[Boltzmann equation in r2SCAN] corundum-type diindium trioxide [R3̄c, rhombohedral]: r2SCAN BTE coherent share of κ_lat at 300 K = 1.90 %, anisotropy factor κ_lat(max)/κ_lat(min) at T = 300 K from the BTE with the r2SCAN meta-GGA = 1.00, κ_lat along the lowest-conductivity axis (T = 300 K, BTE, r²SCAN) = 16.04 W m⁻¹ K⁻¹, mean phonon Γ/ω at 300 K (r2SCAN BTE) = 1.82 %, direction-averaged lattice contribution to the thermal conductivity at 300 K from Boltzmann transport theory at the r2SCAN level = 16.05 W m⁻¹ K⁻¹; vs experiment: In2O3 (cubic, Ia-3): thermal conductivity 13.09 W/(m K) (single crystal, 298 K)
[r2SCAN+rVV10] cubic strontium iridium arsenide SrIrAs [P2₁3, cubic]: crystal density = 8.52 g cm⁻³, E_compound − E_competing phases = -3 meV per atom, energy of cohesion = 5.08 eV per atom, total DOS at the Fermi energy = 0.21 per eV per atom
[r2SCAN meta-GGA] orthorhombic rubidium lanthanum copper sulfide RbLa₂CuS₄ [Cmcm, orthorhombic]: bulk modulus K = 49 GPa
[r2SCANh] calcium metaborate(I) (remark: without LO-TO splitting): highest phonon wavenumber at q = 0 (without LO–TO splitting) = 1624 cm⁻¹
[HSE06 hybrid DFT] ScInS3 [Fddd]: calculated energy band gap = 2.35 eV
[r2SCAN meta-GGA] (3 1 1) monoclinic intermetallic BaAu₂Cd₃ surface [C2/m, monoclinic]: workfunction = 3.33 eV
[r2SCAN meta-GGA] tetragonal Ga₂SiS [I4̄2d, tetragonal]: r2SCAN-calculated ε_inf = 10.21
[r2SCAN meta-GGA] SmMn6Sn4Ge2 [P6/mmm] (remark: 4f levels left out): calculated energy band gap = 0.00 eV
[r2SCAN meta-GGA] (2 1 1) tetragonal tantalum gallium silicide Ta₄GaSi surface [I422, tetragonal]: surface energy = 2.65 J m-2
[r2SCAN+U] monoclinic calcium manganese oxide Ca₃MnO₄ [C2/m, monoclinic] (remark: without scattering by spins): a-axis lattice thermal conductivity κ_lat at 300 K (r2SCAN+U, phonon BTE) = 4.93 W m⁻¹ K⁻¹, b-axis lattice thermal conductivity κ_l at T = 300 K from Boltzmann transport theory at the r²SCAN+U level = 6.45 W m⁻¹ K⁻¹, lattice thermal conductivity along the c axis at 300 K (BTE, r2SCAN+U) = 4.68 W m⁻¹ K⁻¹, lattice thermal conductivity along the most conductive direction at 300 K (BTE, r2SCAN+U) = 6.45 W m⁻¹ K⁻¹, average κ_L at 300 K without isotope scattering (r2SCAN+U, phonon BTE) = 5.39 W m⁻¹ K⁻¹
[HSE06 with spin-orbit coupling] orthorhombic rubidium telluride Rb₂Te₂ [Pbam, orthorhombic]: E_inv (HSE06, negative for inverted bands) = 1.74 eV, energy gap E_g from HSE06 with spin-orbit interaction = 1.59 eV, topological energy gap from the HSE06 hybrid functional = 0.00 eV
[HSE06 hybrid DFT] CdZnTeSe [R3m]: calculated minimum direct energy gap = 1.65 eV